Simulation summary

According to derived from r²SCAN, and from the RPA on the lowest face (on RPBE's orbitals, with r²SCAN's relaxation), rock salt ruthenium monohydride has a Griffith fracture toughness (RPA) of 1.352 MPa √m.

At the derived from r²SCAN, and from the RPA on the lowest face (on RPBE's orbitals, with r²SCAN's relaxation) level, ordered Ge₀.₅Si₀.₅O₂ (Cmmm) shows a Griffith fracture toughness (RPA) of 1.153 MPa √m.

According to derived from r²SCAN, and from the RPA on the lowest face (on RPBE's orbitals, with r²SCAN's relaxation), In₂Te (indium telluride) (P3̄m1) has a Griffith fracture toughness (RPA) of 0.16 MPa √m.

At the derived from r²SCAN, and from the RPA on the lowest face (on RPBE's orbitals, with r²SCAN's relaxation) level, NaCl-type barium polonide shows a Griffith fracture toughness (RPA) of 0.171 MPa √m.

According to derived from r²SCAN+rVV10, and from the RPA on the lowest face (on RPBE's orbitals, with r²SCAN+rVV10's relaxation), zinc blende magnesium selenide has a Griffith fracture toughness (RPA) of 0.236 MPa √m.

According to derived from r²SCAN, and from the RPA on the lowest face (on RPBE's orbitals, with r²SCAN's relaxation), Zn₂HfO₄ (zinc hafnium oxide) (C2/m) has a Griffith fracture toughness (RPA) of 0.38 MPa √m.

According to derived from r²SCAN, and from the RPA on the lowest face (on RPBE's orbitals, with r²SCAN's relaxation), antifluorite Rb2O (Fm-3m) has a Griffith fracture toughness (RPA) of 0.118 MPa √m.

According to derived from r²SCAN+rVV10, and from the RPA on the lowest face (on RPBE's orbitals, with r²SCAN+rVV10's relaxation), NaLi2Sb (Fm-3m) has a Griffith fracture toughness (RPA) of 0.257 MPa √m.

At the derived from r²SCAN, and from the RPA on the lowest face (on RPBE's orbitals, with r²SCAN's relaxation) level, zinc blende beryllium polonide shows a Griffith fracture toughness (RPA) of 0.286 MPa √m.

At the derived from r²SCAN, and from the RPA on the lowest face (on RPBE's orbitals, with r²SCAN's relaxation) level, calcium polonide (Fm3̄m) shows a Griffith fracture toughness (RPA) of 0.211 MPa √m.

At the derived from r²SCAN, and from the RPA on the lowest face (on RPBE's orbitals, with r²SCAN's relaxation) level, TlO(OH) (Pmn2₁) shows a Griffith fracture toughness (RPA) of 0.367 MPa √m.